First-principles data

* near-interfacial nitrogen vacancy in the Al2O3/Al0.25Ga0.75N(0001) system, in Al0.25Ga0.75N, 1.5 Å from interface 1 on its Ga face (0001) facing Al2O3, bonded to 1 Al and 3 Ga: TASK (remark: one site in one model; a metastable level in HSE06; the defect moves or rebonds away from this site; a lower state of another sort isn't counted; not converged with the cell's size; the same calculation in HSE06 missed its lab check) +3/+2 trap level above the Al0.25Ga0.75N valence band edge 1.17 eV